DFT results

crystal & system & functional & remark & result \\
\hline
gaseous MoH3 & name: molybdenum trihydride & r2SCAN-D4//ωB97X-D3(BJ) & not checked against measurements & IE_v 8.95 eV; adiabatic ionisation energy to the rearranged cation 7.73 eV; E(neutral) − E(anion) with both at the neutral equilibrium geometry 0.50 eV; electron affinity (adiabatic) 1.07 eV; vertical electron detachment energy of the anion 1.81 eV \\
gaseous SiCl3(OSiH3) & name: trichloro(siloxy)silane & r2SCAN-D4//ωB97X-D3(BJ) & not checked against measurements & IE_v 10.71 eV; AIE 10.34 eV; electron affinity (adiabatic) 0.66 eV; vertical electron detachment energy of the anion 2.86 eV \\
gaseous AlMeCl & name: chloro(methyl)aluminium & B2GP-PLYP-D3(BJ)//ωB97X-D3(BJ) & not checked against measurements & IE_v 7.81 eV; E(neutral) − E(anion) with both at the neutral equilibrium geometry 1.06 eV; electron affinity (adiabatic) 1.44 eV; vertical electron detachment energy of the anion 1.79 eV \\
gaseous WO2(NH2) & name: amidodioxotungsten & B2GP-PLYP-D3(BJ)//ωB97X-D3(BJ) & not checked against measurements & IE_v 9.02 eV; AIE 8.44 eV; E(neutral) − E(anion) with both at the neutral equilibrium geometry 1.63 eV; electron affinity (adiabatic) 1.80 eV; vertical electron detachment energy of the anion 1.86 eV \\
gaseous WF4 & name: tungsten tetrafluoride & PBE0-D3(BJ)//ωB97X-D3(BJ) & not checked against measurements & IE_v 9.85 eV; AIE 8.81 eV; E(neutral) − E(anion) with both at the neutral equilibrium geometry 1.44 eV; electron affinity (adiabatic) 1.99 eV; vertical electron detachment energy of the anion 2.42 eV \\
gaseous In(NHMe)3 & name: tris(methylamido)indium & r2SCAN-D4//ωB97X-D3(BJ) & not checked against measurements & IE_v 7.30 eV; AIE 7.25 eV; electron affinity (adiabatic) 0.76 eV; vertical electron detachment energy of the anion 1.19 eV \\
gaseous BClBr2 & name: dibromochloroborane & PBE0-D3(BJ)//ωB97X-D3(BJ) & - & IE_v 10.45 eV; AIE 10.27 eV \\
gaseous ZnMe(SH) & name: methyl(sulfanyl)zinc & B2GP-PLYP-D3(BJ)//ωB97X-D3(BJ) & not checked against measurements & IE_v 9.41 eV; AIE 9.25 eV; electron affinity (adiabatic) 0.00 eV; vertical electron detachment energy of the anion 0.87 eV \\
gaseous PtCp(OH) & name: (cyclopentadienyl)(hydroxo)platinum & B2GP-PLYP-D3(BJ)//ωB97X-D3(BJ) & not checked against measurements & IE_v 8.15 eV; AIE 7.38 eV; E(neutral) − E(anion) with both at the neutral equilibrium geometry 0.85 eV; adiabatic electron affinity (rearranged anion) 1.47 eV; VDE of the anion after isomerisation 2.28 eV \\
gaseous Rh(CO)3 & name: tricarbonylrhodium & ωB97M-V//ωB97X-D3(BJ) & not checked against measurements & IE_v 7.67 eV; AIE 7.27 eV; E(neutral) − E(anion) with both at the neutral equilibrium geometry 1.55 eV; electron affinity (adiabatic) 2.15 eV; vertical electron detachment energy of the anion 2.85 eV \\
gaseous MoOCl3 & name: trichlorooxomolybdenum & PBE0-D3(BJ)//ωB97X-D3(BJ) & not checked against measurements & IE_v 8.99 eV; AIE 8.66 eV; E(neutral) − E(anion) with both at the neutral equilibrium geometry 2.53 eV; electron affinity (adiabatic) 3.02 eV; vertical electron detachment energy of the anion 3.44 eV \\
gaseous MnS & name: manganese monosulfide & r2SCAN-D4//ωB97X-D3(BJ) & not checked against measurements & IE_v 8.28 eV; AIE 8.25 eV; E(neutral) − E(anion) with both at the neutral equilibrium geometry 1.61 eV \\